- otherwise H-covered Si(001)-2×1 with rebonded SB steps, reaction B(CH3)3(g) → B(CH3)2* + CH3* (dissociative adsorption) at two neighbouring rebonded atoms at a step's foot (bare Si and bare Si), 4.73 nm² cell: transition-state theory on HSE06-D3(BJ)//r²SCAN+rVV10 (remark: r2SCAN+rVV10 missed its lab check on barriers) log10 r (r in s⁻¹ per free site), from the gas phase at 1 Torr and 400 °C 3.3, log10 r (r in s⁻¹ per free site), from the gas phase at 1 Torr and 600 °C 2.6, log10 r (r in s⁻¹ per free site), from the gas phase at 1 Torr and 800 °C 2.2, log10 r (r in s⁻¹ per free site), from the gas phase at 1 Torr and 1000 °C 1.9, log₁₀ of the first-order rate constant for reaction from the adsorbed state, in s⁻¹, at 400 °C 11.1, log₁₀ of the first-order rate constant for reaction from the adsorbed state, in s⁻¹, at 600 °C 11.4
- 2×1-reconstructed Si(001), otherwise H-terminated, reaction Si2H6(g) → SiH3* + SiH3* (dissociative adsorption; SiH3 goes to the Ge atom and SiH3 to the Si atom) at neighbouring atoms of two dimers in one row (bare Si and bare Ge), surface cell area 2.36 nm²: transition-state theory on RPBE//r²SCAN+rVV10 (remark: r2SCAN+rVV10 missed its lab check on barriers) log10 r (r in s⁻¹ per free site), from the gas phase at 1 Torr and 400 °C -2.9, log10 r (r in s⁻¹ per free site), from the gas phase at 1 Torr and 600 °C -1.8, log10 r (r in s⁻¹ per free site), from the gas phase at 1 Torr and 800 °C -1.1, log10 r (r in s⁻¹ per free site), from the gas phase at 1 Torr and 1000 °C -0.5